{"formula": "YCmZr2O7", "sg": "Imma", "xc": "r2SCAN shifted to the HSE06 gap", "lowest photon energy with direct absorption coefficient α_dir ≥ 1 μm⁻¹ [eV]": 4.77, "calculated absorption edge offset above Eg [eV]": 0.69, "lowest photon energy with direct absorption coefficient α_dir ≥ 10 μm⁻¹ [eV]": 6.10, "α_dir(589 nm) [per μm]": 0.00, "η_max of an ideal 0.5 μm thick solar cell (direct transitions only) [%]": 0.0}
{"formula": "SrLuCuSe3", "sg": "Cmcm", "xc": "DFT (r2SCAN)", "electron band mass [m_0]": 0.56}
{"formula": "Nb3V8Mo", "sg": "P3m1", "xc": "DFT (r2SCAN)", "Nb 4d partial density of states at the Fermi level per eV per Nb atom": 0.26, "V 3d partial density of states at the Fermi level per eV per V atom": 0.66, "Mo 4d partial density of states at the Fermi level per eV per Mo atom": 0.29}
{"formula": "PtCuAg", "sg": "I4mm", "xc": "DFT (r2SCAN)", "intensity reflection coefficient at 450 nm [%]": 56, "intensity reflection coefficient at 550 nm [%]": 64, "intensity reflection coefficient at 633 nm [%]": 61, "intensity reflection coefficient at 650 nm [%]": 60}
{"formula": "SmCu4Ag", "sg": "F-43m", "xc": "DFT (r2SCAN)", "remark": "metallic, and in good metals electrons carry most of the heat", "B/G": 2.95, "longitudinal wave speed cL [km s⁻¹]": 4.24, "transverse acoustic velocity [km s⁻¹]": 2.05, "mean sound velocity vm [km s⁻¹]": 2.30, "T_Debye [K]": 277, "minimum phonon thermal conductivity [W m-1 K-1]": 0.76}
{"formula": "Nb5Si2P", "sg": "I4/mcm", "xc": "DFT (r2SCAN)", "calculated E_gap [eV]": 0.00}
{"formula": "CsGdCl4", "sg": "P-1", "xc": "r2SCAN+rVV10 shifted to the HSE06 gap", "lowest photon energy with direct absorption coefficient α_dir ≥ 1 μm⁻¹ [eV]": 5.95, "calculated absorption edge offset above Eg [eV]": 0.06, "lowest photon energy with direct absorption coefficient α_dir ≥ 10 μm⁻¹ [eV]": 7.27, "α_dir(589 nm) [per μm]": 0.00, "η_max of an ideal 0.5 μm thick solar cell (direct transitions only) [%]": 0.0}
{"formula": "Fr2YAgI6", "sg": "Fm-3m", "xc": "r2SCAN+rVV10", "valence-band separation Ev1 − Ev2 [eV]": 0.00}
{"formula": "C12H18NiO4", "sg": "P-1", "xc": "r2SCAN+rVV10", "average Ni Bader charge [e]": 1.13, "average H Bader charge [e]": 0.04, "average C Bader charge [e]": 0.23, "average O Bader charge [e]": -1.16}
{"formula": "Hf2TaRh5", "sg": "Pbam", "xc": "DFT (r2SCAN)", "small-sphere absorption in water over the 400–700 nm range [μm²/μm³]": 11, "small-sphere absorption in water over the 700–1350 nm range [μm²/μm³]": 4.4}
{"formula": "Ti4N", "sg": "Pm-3m", "xc": "DFT (r2SCAN)", "remark": "metallic, and in good metals electrons carry most of the heat", "B/G": 1.85, "longitudinal wave speed cL [km s⁻¹]": 7.71, "transverse acoustic velocity [km s⁻¹]": 4.32, "mean sound velocity vm [km s⁻¹]": 4.81, "T_Debye [K]": 589, "minimum phonon thermal conductivity [W m-1 K-1]": 1.5}
{"formula": "Ca2FeRhSn4", "sg": "Amm2", "xc": "DFT (r2SCAN)", "EFG tensor eigenvalue Vzz for Fe [×10²¹ V/m²]": -4.35, "electric field gradient asymmetry η at the iron nucleus": 0.90, "EFG tensor eigenvalue Vzz for Rh [×10²¹ V/m²]": 3.30, "electric field gradient asymmetry η at the rhodium nucleus": 0.68}
{"formula": "NbPd2", "sg": "I4/mmm", "xc": "DFT (r2SCAN)", "real relative permittivity (n² − k²) at 633 nm": 14, "Im(ε) at 633 nm": 21}
{"formula": "MgAg6Zn2", "sg": "C2/c", "xc": "DFT (r2SCAN)", "nearest-neighbour Ag–Zn distance [Å]": 2.69, "nearest-neighbour Mg–Ag distance [Å]": 2.83}
{"formula": "V5W(PO4)6", "sg": "P1", "xc": "r2SCAN+U", "local magnetic moment on W [μB]": -0.43}
{"formula": "CsKTiSe3", "sg": "C2/m", "xc": "r2SCAN+rVV10", "calculated E_gap [eV]": 1.40}